First-principles data

r²SCAN ΔSCF gives a pair made of a substitutional carbon impurity at the oxygen site and a substitutional carbon impurity at the oxygen site (CO–CO) in monoclinic zirconium dioxide (charge 0, on the O site with 4 Zr at 2.15 to 2.27 Å and the O site with 3 Zr at 2.05 to 2.16 Å, atom: C with 1 C at 1.37 Å and 4 Zr at 2.16 to 2.52 Å, part of the defect) (remark: such values missed their lab check) a C 1s BE shift due to initial-state effects, relative to the C_i defect at q = +4 of -8.03 eV. r²SCAN ΔSCF predicts that a pair made of a substitutional calcium impurity at the hafnium site and a substitutional carbon impurity at the oxygen site (CaHf–CO) in monoclinic hafnia (P2_1/c, no. 14) (charge +2, on the O site with 3 Hf at 2.04 to 2.14 Å, atom: C with 2 O at 1.30 to 1.34 Å, 3 Hf at 2.45 to 2.78 Å and 1 Ca at 2.52 Å, part of the defect) (remark: such values missed their lab check) has a C 1s BE shift due to initial-state effects, relative to the C_i defect at q = +4 of -2.94 eV.